First-principles data

With PBEsol, we obtain for (Mg, Zr)-codoped w-AlN with Mg on 8.33% and Zr on 8.33% of cation sites ((0001) film at -1% biaxial strain, one quasi-random Al40Mg4Zr4N48 cell) (remark: the same calculation in r2SCAN+rVV10 missed its lab check) an electromechanical coupling coefficient k_t² of 9.1 %.
Calculations on wurtzite-type AlN with scandium substituted on 50% of the cation sites ((0001) film at -1% biaxial strain, one quasi-random Al24Sc24N48 cell) with r²SCAN+rVV10 (remark: this method missed its lab check) yield an electromechanical coupling coefficient k_t² of 36.5 %.
With LDA, we obtain for (Zn, Hf)-codoped w-Al₀.₇₅Sc₀.₂₅N with Zn on 2.08% and Hf on 2.08% of cation sites (stress-free, one quasi-random Al34Sc12HfZnN48 cell) (remark: the same calculation in r2SCAN+rVV10 missed its lab check) an electromechanical coupling coefficient k_t² of 19.1 %.
With HSE06, we obtain for (Li, Ga)-codoped w-ZnO with Li on 25% and Ga on 25% of cation sites (stress-free, one quasi-random Zn24Li12Ga12O48 cell) (remark: not checked against measurements) an electromechanical coupling coefficient k_t² of 8.4 %.
With PBEsol, we obtain for wurtzite-type ZnO with beryllium substituted on 33.3% of the cation sites (stress-free, one quasi-random Zn32Be16O48 cell) (remark: not checked against measurements) an electromechanical coupling coefficient k_t² of 4.1 %.
Calculations on (Ca, Sn)-codoped w-AlN with Ca on 12.5% and Sn on 12.5% of cation sites (stress-free, one quasi-random Al36Ca6Sn6N48 cell) with r2SCAN (remark: the same calculation in r2SCAN+rVV10 missed its lab check) yield an electromechanical coupling coefficient k_t² of 7.4 %.
Calculations on wurtzite-type Al₀.₈₃Sc₀.₁₇N with indium substituted on 12.5% of the cation sites (stress-free, one quasi-random Al34Sc8In6N48 cell) with HSE06 (remark: the same calculation in r2SCAN+rVV10 missed its lab check) yield an electromechanical coupling coefficient k_t² of 10.4 %.
Calculations on wurtzite-type AlN containing Zr at 6.25% of cation sites and charge-balancing cation vacancies at 2.08% of cation sites ((0001) film at +2% biaxial strain, one quasi-random Al44Zr3N48 cell) with LDA (remark: the same calculation in r2SCAN+rVV10 missed its lab check) yield an electromechanical coupling coefficient k_t² of 20.7 %.
With r2SCAN, we obtain for wurtzite-type GaN with ytterbium substituted on 4.17% of the cation sites (stress-free, one quasi-random Ga46Yb2N48 cell) (remark: not checked against measurements) an electromechanical coupling coefficient k_t² of 1.9 %.
With r2SCAN, we obtain for wurtzite ZnO with Na on 4.17% of the cation sites and compensating vacancies on 2.08% of the O sites (stress-free, one quasi-random Zn46Na2O47 cell) (remark: not checked against measurements) an electromechanical coupling coefficient k_t² of 8.7 %.
Calculations on (Ca, Hf)-codoped w-GaN with Ca on 16.7% and Hf on 16.7% of cation sites ((0001) film at 0% biaxial strain, one quasi-random Ga32Ca8Hf8N48 cell) with r²SCAN+rVV10 (remark: not checked against measurements) yield an electromechanical coupling coefficient k_t² of 7.1 %.
With r2SCAN, we obtain for wurtzite-type Al₀.₇₅Sc₀.₂₅N containing Hf at 6.25% of cation sites and charge-balancing cation vacancies at 2.08% of cation sites ((0001) film at +2% biaxial strain, one quasi-random Al32Sc12Hf3N48 cell) (remark: the same calculation in r2SCAN+rVV10 missed its lab check; functionals disagree widely) an electromechanical coupling coefficient k_t² of 28.3 %.